β-Si3N4(0001) with 6.0 NH2 and 6.0 NH per nm², band of the wag of NH2 bonded to Ru and Si (one mode per cell) at the reacting site after the step Ru(dmbd)(CO)3 → Ru(dmbd)(CO)2* + CO (dmbd = 2,3-dimethylbutadiene), 1.5 nm² cell by DFT (PBEsol) (remark: such values missed their lab check in r2SCAN+rVV10; the product may have lower forms) → harmonic normal-mode frequency 931 cm⁻¹
hexagonal gallium mononitride, ($\mathrm{Mn_{Ga}}$–$\mathrm{Mg_{Ga}}$) defect complex, charge -1, spin 2, about Cs symmetry, nucleus: Ga with 4 N at 1.93 to 1.95 Å, 3.18 Å from the atom with the most spin, mean of 2 alike by PBEsol on HSE06 geometries (remark: the isotropic part lacks core polarization) → isotropic hf interaction constant a of ⁶⁹Ga 19.0 MHz, axial hyperfine coupling constant b of ⁶⁹Ga (with A∥ = a + 2b) 0.93 MHz
adsorbate-free Co (0001) facet, surface Co atom (bonded to 9 Co, and to Cl of the adsorbate; level with the adsorbate-free surface's top heavy atom; one of 6 alike) beside reacted GaCl3 (split into ClGa (on Co) and 2 × Cl (on Co)), surface coverage 1.19 nm⁻² by RPBE ΔSCF on r2SCAN+rVV10 geometries (remark: its lab check passed, but had no case like this; other products may be lower; about the mean of a spin-split line) → Co 2p3/2 relative binding energy (substrate line set to zero) -0.24 eV
subsurface F_i in W(100), 1.2 F atoms/nm², lowest-energy site 2.15–4.3 Å below the surface by rev-vdW-DF2 → F local vibrational mode (LVM) frequency, lowest of three, host frozen 360 cm⁻¹, F local vibrational mode (LVM) frequency, middle of three, host frozen 459 cm⁻¹, largest of the three fluorine vibration frequencies in the rigid-lattice approximation 612 cm⁻¹
ZrO$_2$($\bar{1}$11) (monoclinic, hydroxylated, bridging OH at 4.5 nm⁻²), C atom (in C7H10NZr; bonded to 3 H and N) of the adsorbed product of the step O-Zr(C5H5)(NMe2)2* → O-Zr(C5H5)(NMeCH2)* + HNMe2 (earlier: ZrCp(NMe2)3 binds at O-H and loses NMe2 as HNMe2), surface coverage 0.75 nm⁻² by HSE06 ΔSCF on r2SCAN+rVV10 geometries (remark: its lab check passed, but had no case like this; the product may have lower forms) → BE(C 1s) relative to E$_{vac}$ of the surface prior to adsorption (single-line experimental calibration) 290.10 eV
a-Al$_2$O$_3$ with 7.2 F/nm², ligand transfer F* + SiCl3(CH3) → Cl* + SiFCl2(CH3), which hands Cl to a top Al atom (originally bonded to 2 O and 2 F), cell area 1.11 nm² by r2SCAN+rVV10 (remark: this method missed its lab check on barriers; a more strongly bound state lies off this path; one patch of a glass that a learned potential made; the barrier may be largely the molecule's release from another site; the surface is metastable, as it has a lower form) → largest cumulative energy rise from any state to a later one on the reaction and desorption pathway 0.68 eV
the aqueous cleavage of the Y-O bond of YCl2(H2O)-OY(OH)2(H2O) (a cluster model of Y2O3) by OH⁻, 3 further explicit waters, etchant at 1 mol/L, hydrolysis by r2SCAN-D4/SMD//B3LYP-D4 (remark: this method missed its lab check; includes the metal's uptake of water; the metal may hold too few waters; forms with a further bridge, which can be much lower, were left out) → Gibbs free energy of the reactant complex relative to the separated reactants at 25 °C -113.1 kJ/mol, free energy barrier to Y–O bond breaking measured from the isolated reactants at 25 °C -66.3 kJ/mol, Gibbs free energy of the product complex relative to the separated reactants at 25 °C -88.9 kJ/mol
clean h-La$_2$O$_3$(0001) surface, ordered monolayer of the sulfonic acid C6H6O3S (R-SO3H → RSO3* + H*, R = phenyl, H* on a surface anion), 4.99 molecules/nm², 2 per cell by rev-vdW-DF2 (remark: this kind of calculation missed its lab check; such changes were mostly too negative; includes a rearrangement of the surface) → vacuum level shift ΔE$_{vac}$ on coating, excluding band bending -1.36 eV
H-terminated Ge(001)-(2×1) except at the reaction site, reaction F* + H* → HF(g) (recombinative desorption) at neighbouring atoms of two dimers in one row (Ge-F and Ge-H), surface supercell of 2.56 nm² by HSE06-D3(BJ)//r2SCAN+rVV10 with a ωB97M-V cluster correction (remark: r2SCAN+rVV10 missed its lab check on barriers) → activation energy 2.08 eV, reverse barrier from the adsorbed products 0.40 eV, max(E$_j$ − E$_i$) over all states i and later states j of the reaction path, including the desorbed state 2.09 eV
amorphous Ga-Zn-O with Ga:Zn = 5:1, O atom (bonded to 3 Ga; 2.52 Å from the defect) at an O vacancy (charge +2; the missing O was bonded to 3 Ga; nearest metals Ga at 2.0 Å, Ga at 2.1 Å, Ga at 2.7 Å, Ga at 2.9 Å and Ga at 3.3 Å) by r2SCAN meta-GGA (remark: such values missed their lab check; a learned potential made the glass; includes a lasting rearrangement of the glass) → nuclear quadrupole coupling constant C_Q of ¹⁷O 5.32 MHz, electric field gradient asymmetry parameter 0.55
amorphous SiO$_2$ with fluorine, reconstructed, one impact of a neutral 15 eV Ar atom, incidence along the surface normal, lateral distance 0.56 Å to the F atom 1.4 Å below the top and 0.92 Å to the Si atom 2.3 Å below the top, slab temperature 0 K by PBEsol on r2SCAN geometries (remark: not checked against measurements; one trajectory, not a mean; a learned potential made the glass) → lasting change in total energy on going from the undisturbed target and free incident particle to the relaxed target plus any departed particles at rest 0.86 eV
the gas-phase protolysis Ti(CH3O)Cl3 + CH3OH → Ti(CH3O)2Cl2 + HCl by ωB97M-V//ωB97X-D3(BJ) (remark: this method missed its lab check on transition metals' reaction enthalpies) → enthalpy of reaction at 298 K -2.8 kJ/mol, ΔG of reaction at 100 °C and 1 bar 1.2 kJ/mol, ΔG of reaction at 200 °C and 1 bar 2.9 kJ/mol, ΔG of reaction at 300 °C and 1 bar 4.5 kJ/mol, ΔG of reaction at 400 °C and 1 bar 6.1 kJ/mol
Ga-Lu co-doped h-BN-like AlN (8.33% Ga, 8.33% Lu of cation sites), constrained to be planar, zero stress, one Al$_{40}$Ga$_4$Lu$_4$N$_{48}$ special quasirandom structure (SQS) by DFT-LDA (remark: not checked against measurements) → unit-cell edge length a 3.331 Å, cell length c 4.202 Å
a-SiO$_2$ on a-InGaZnO$_4$, O atom (bonded to 1 H at 0.98 Å, 2 Zn at 2.04 to 2.06 Å and 1 In at 2.22 Å; bonded to the added H; 5.1 Å into the amorphous InGaZnO4 from the other interface) at an O vacancy with added 2 H (charge +4; 6.0 Å into the amorphous InGaZnO4 from the interface) in a stack by r2SCAN ΔSCF on HSE06 geometries (remark: atoms' shifts narrowly missed their lab check; one small model of the interface; includes a wider rearrangement of the stack; an unsure alignment; the passivant doesn't stay bonded at the defect) → O 1s binding energy shift with respect to the same atom without the defect 2.40 eV
aqueous-phase reaction [Co(C$_2$H$_8$N$_2$)$_2$(H$_2$O)$_2$]²⁺ + C$_2$H$_8$N$_2$ → [Co(C$_2$H$_8$N$_2$)$_3$]²⁺ + 2 H$_2$O, ligand, in any protonation state: ethylenediamine by PBE0-D3(BJ)/SMD//B3LYP-D4 with 12 explicit outer waters (remark: the same calculation in ωB97M-V/SMD missed its lab check; the method's mean absolute error on like measurements is 3.3 log units; a structure keeps a stray imaginary mode) → log10 K$_{assoc}$ at T = 25 °C 4.7
gaseous CdMe, name: methylcadmium by binary-encounter-Bethe (BEB) theory on G0W0 levels//ωB97X-D3(BJ) (remark: this method missed its lab check) → peak electron-impact TICS 8.60 Å²
TiSi$_2$ (titanium disilicide) (Cmcm, orthorhombic), C49 structure with a < c < b, shear stress on (010) along [100] only, all other components zero by RPBE (remark: the same calculation in r2SCAN missed its lab check; in r2SCAN an instability sets in before the peak) → ideal shear strength (ISS) taken as the first peak in true stress 14.8 GPa
rutile tin(IV) oxide (P4$_2$/mnm, tetragonal), $\mathrm{P_{O}}$, q = +3, P relaxed off-site to a vacancy–interstitial-like geometry, no electron–phonon scattering, defect density 1e20 cm⁻³ by r2SCAN + T-matrix and Boltzmann transport (remark: this method missed its lab check on dopants that give free carriers; the defect's scattering is probably a little low) → lattice thermal conductivity perpendicular to the c axis at 300 K 18.0 W/m-K, c-axis lattice thermal conductivity κ$_L$ at 300 K 25.5 W/m-K
InAl$_3$P$_4$ (P$\bar{4}$3m, cubic), $\mathrm{Mn_{i}}$, chemically ordered alloy by HSE06 hybrid DFT (remark: a lower state may be missing; this method missed its lab check on levels) → zero-phonon line for hole capture in charge state +1 1.57 eV, relaxation energy E$_{rel}$ (hole capture, initial charge +1) 0.20 eV, emission maximum assuming radiative hole capture by a center of charge +1 1.37 eV, free-to-bound emission linewidth at 300 K (hole capture in charge state +1) 0.26 eV
GaSb (F-43m) with Sn on 6.25% of the Ga sites (1.1×10²¹ cm⁻³), periodic array of neutral dopants, at the undoped r2SCAN+rVV10 lattice, no spin-orbit coupling by TASK on r2SCAN geometries (remark: the same calculation in HSE06 missed its lab check) → Burstein–Moss shift ΔE$_{BM}$ (undoped host, rigid bands, same electron concentration) 0.775 eV, electron optical mass (pristine host, rigid-band model, same carrier concentration) 0.204 m0, unscreened intraband plasma energy ħω_p of the dopant-free host with the Fermi level rigidly shifted to the same electron density 2.73 eV
wurtzite AlN with Mg on 8.33% of the cation sites and Si on 8.33% of the cation sites, (0001) film at -2% biaxial strain, one quasi-random Al40Mg4Si4N48 cell, lowest unconstrained path found for polarization reversal in 48 formula units by HSE06 on r2SCAN+rVV10 geometries → theoretical E$_g$ (at the transition state) 4.73 eV
the aqueous cleavage of the Al-O bond of Al(OH)2(H2O)-OSi(OH)3 (a cluster model of a silicate of Al) by acetic acid, 3 further explicit waters, etchant at 1 mol/L, a path on which the metal first binds the new group by ωB97M-V/SMD//B3LYP-D4 (remark: this method missed its lab check; includes the metal's uptake of water; the metal may hold too few waters; forms with a further bridge, which can be much lower, were left out) → ΔE$_{el}$(separated reactants → product complex) -82.7 kJ/mol
H interstitial in an amorphous In-W mixed oxide (In:W = 5:1 by moles of metal), S5 (165-atom structural model) by r2SCAN + transition-state theory (remark: a learned potential made the glass; the activation energy is too high, to judge by measurements on In-Ga-Zn oxides) → activation energy for defect diffusion (charge +1, 100–400 °C) 0.99 eV, log10 of the diffusion prefactor in cm²/s (charge +1, 100 to 400 °C) -2.1
Zn diffusion along the Σ5 (001) twist GB in fcc Cu by r2SCAN meta-GGA (remark: this method missed its lab check) → Zn–V pair migration energy along [310] (Cu sites) 0.37 eV, Zn–V pair migration energy along [$\bar{1}$30] (Cu sites) 0.36 eV, zinc interstitial or interstitialcy migration barrier in the [310] direction 0.33 eV, zinc interstitial or interstitialcy migration barrier in the [$\bar{1}$30] direction 0.33 eV